* hexagonal Na3Sb in P63/mmc: PET-OMAD-S (machine-learned potential) lowest ω_opt(Γ) (< 0 if imaginary) 45.68 cm⁻¹
* tetragonal Ni₂PtPd in P4mm: MACE-MPA-0 (machine-learned potential) lowest ω_opt(Γ) (< 0 if imaginary) 94.34 cm⁻¹
* tetragonal CdAg₂ in I4/mmm, (001) in-plane biaxial strain of -0.75%: PET-OMAD-S (machine-learned potential) lowest ω_opt(Γ) (< 0 if imaginary) 125.4 cm⁻¹
* monoclinic NiPtGeSi in Pm: PET-OMat-S (machine-learned potential) lowest ω_opt(Γ) (< 0 if imaginary) 68.85 cm⁻¹
* cubic TiCs₄Se₄ in P-43m: PBEsol lowest ω_opt(Γ) (< 0 if imaginary) 22.82 cm⁻¹, one-third of the trace of the high-frequency dielectric tensor 4.123
* orthorhombic AlCoTa in Cmmm: EAM (force field) (remark: doubtful: it relaxed to a cell whose proportions differ from the given one's by over 8%) lowest ω_opt(Γ) (< 0 if imaginary) 101.3 cm⁻¹
* trigonal Ge₂Y₂Te₅ in P-3m1: LDA lowest ω_opt(Γ) (< 0 if imaginary) 29.31 cm⁻¹
* trigonal Hf₂S₃Se in P3m1: rVV10 lowest ω_opt(Γ) (< 0 if imaginary) 22.37 cm⁻¹
* trigonal ZnCdSSe in P3m1, uniaxial [0001] strain of +2.4%: PET-OMAD-S (machine-learned potential) lowest ω_opt(Γ) (< 0 if imaginary) 48.07 cm⁻¹
* rhombohedral Al₄As₃Sb in R3m, pressure: 4 GPa: PBE lowest ω_opt(Γ) (< 0 if imaginary) 44.43 cm⁻¹
* CuZnO2 in P-4m2: PBE lowest ω_opt(Γ) (< 0 if imaginary) 105.3 cm⁻¹
* tetragonal TiSnBa₂O₆ in P4mm: PBE lowest ω_opt(Γ) (< 0 if imaginary) 87.90 cm⁻¹, one-third of the trace of the high-frequency dielectric tensor 5.077, n_avg (long-wavelength limit, mean over directions) 2.253, birefringence (ne − no) -0.078
* rhombohedral ScSbSe₂Te in R3m: LDA lowest ω_opt(Γ) (< 0 if imaginary) 61.19 cm⁻¹
* orthorhombic Ge₃Si₅ in Amm2, uniaxial [010] strain of -2.4%: Tersoff (force field) lowest ω_opt(Γ) (< 0 if imaginary) 122.8 cm⁻¹
* tetragonal Cu₂Sc in I4/mmm, pressure: 10 GPa: RPBE lowest ω_opt(Γ) (< 0 if imaginary) 193.6 cm⁻¹
* Ga3AlAs4 in I-42m: PBEsol lowest ω_opt(Γ) (< 0 if imaginary) 74.91 cm⁻¹
* orthorhombic Li₃InO₂ in Cmce: SevenNet-0 (machine-learned potential) (remark: doubtful: it relaxed to a cell whose proportions differ from the given one's by over 8%) lowest ω_opt(Γ) (< 0 if imaginary) -137.3 cm⁻¹
* tetragonal SnInTe₂ in P4/mmm: r2SCAN lowest ω_opt(Γ) (< 0 if imaginary) 35.17 cm⁻¹
* orthorhombic Ti₂HfPb₃O₉ in Cmm2: SevenNet-0 (machine-learned potential) lowest ω_opt(Γ) (< 0 if imaginary) 40.72 cm⁻¹
* tetragonal TaNbC₂ in P4/mmm: LDA lowest ω_opt(Γ) (< 0 if imaginary) 181.6 cm⁻¹
* zinc blende gallium(III) antimonide, (111) in-plane biaxial strain of -4.5%: CHGNet 0.3.0+D3(BJ) (machine-learned potential) lowest ω_opt(Γ) (< 0 if imaginary) 132.4 cm⁻¹
* trigonal PbGe₇ in P3m1: PET-OMAD-S (machine-learned potential) lowest ω_opt(Γ) (< 0 if imaginary) 28.68 cm⁻¹
* trigonal Mo₂WHfN₄ in P3m1: MACE-MPA-0 (machine-learned potential) lowest ω_opt(Γ) (< 0 if imaginary) 80.25 cm⁻¹
* Sn3N4 in P31c: PBEsol lowest ω_opt(Γ) (< 0 if imaginary) 57.94 cm⁻¹